crystal  system  method  remark  Hf 4f binding energy relative to gas-phase HfF4 (solid referenced to the Fermi level, gas to the vacuum level) [eV]
TiN(001)/a-HfO2/TiN(001) stack with 5.2 extra O atoms per nm²  Hf atom (bonded to 7 O at 2.07 to 2.48 Å and 1 Cl at 2.76 Å; bonded to the added Cl; 3.4 Å into the amorphous HfO2 from the electrode's outer plane) at Cl on O's site (2.3 Å into the amorphous HfO2 from the electrode's outer plane) in a stack  LAK ΔSCF on r2SCAN geometries  atoms' shifts narrowly missed their lab check; one small model of the interface; the stack has a lower, rebuilt form; a final state screened by an electron from the metal, up to 1 eV under the poorly screened one; the oxide's binding energies are probably too high  -8.08